First-principles data

formula; system; method; remark; Hf 4f7/2 binding energy (referenced to the vacuum level of the adsorbate-free surface, calibrated to one measured line) [eV]
hydroxylated m-HfO₂(-111) with terminal and bridging OH coverages of 2.3 and 2.3 nm⁻²; "surface Hf atom (bonded to 6 O, and to O of the adsorbate; 1.9 Å below the adsorbate-free surface's top heavy atom; one of 2 alike) beside the adsorbed product of the step Fe(CO)5 → Fe(CO)4* + CO, coverage 0.76 per nm²"; r2SCAN ΔSCF on r2SCAN+rVV10 geometries; "its lab check passed, but had no case like this; its calibration, in a metal, may not carry over; the product may have lower forms; less sure, as electrons probably drifted into a level that the hole pulls down; less sure for a transition metal in a compound"; 21.55